Computed values

We ran HISS on Zr2CoSb (space group P21/m) and found that its computed electronic band gap is 0.00 eV. We ran r2SCAN on HgKSe (space group C2/m) and found that its computed electronic band gap is 0.92 eV. When As4BGa2In (space group P-4m2) is calculated with LDA, the computed electronic band gap is 0.22 eV. When Mn2Na3O6Sb (space group C2/m) is calculated with HSE06 (remark: doubtful: two programs disagree under PBEsol), the computed electronic band gap is 2.72 eV.